First-principles data

| compound | case | method | remark | initial-state ΔBE(In 1s) vs. the In mean in the defect-free film [eV] | In 1s binding energy shift without final-state effects, relative to the same atom in the absence of the defect [eV] |
|---|---|---|---|---|---|
| amorphous InGaZnO4 quenched at 270 K/ps | In atom (with a share of the trapped electrons; neighbours O at 2.10, 2.16 and 2.25 Å; nearest metal In at 2.81 Å; 2.71 Å from the defect) at interstitial H (charge -1; as a hydroxyl; nearest metals Zn at 2.4 Å, Zn at 2.5 Å, In at 2.7 Å, In at 2.8 Å and Ga at 3.2 Å) | DFT-r2SCAN | not checked against measurements; a learned potential made the glass; metals trap two of the electrons, and in HSE06 such forms are almost never as stable as charge +1; without the cell's charged background, about 0.2 eV higher per unit of positive charge; with the core hole its sign may differ | 0.00 | -0.11 |